Simulation summary

Q: What does r²SCAN+U give for monoclinic Ca3Fe2Si4O14 (C2/c, no. 15)?
A: The magnetic moment per atom is 0.00 μB/atom.

Q: What does r2SCAN give for orthorhombic InSi3N5 (P212121, no. 19)?
A: The volume is 11.7 Å³/atom.

Q: What does r²SCAN+rVV10 give for Tl2HgCd3Te5 (Cm)?
A: The magnetic moment per atom is 0.00 μB/atom.

Task: estimate the r²SCAN+rVV10 result for tetragonal Ni4Pd (I4/m, no. 87).
Answer: magnetic moment per atom 0.68 μB/atom